Calculated properties

indium oxide (In₂O₃) [Pnma, #62]
functional: MACE-MPA-0 (machine-learned potential)
energy relative to the Ia-3 phase: 218.9 meV atom⁻¹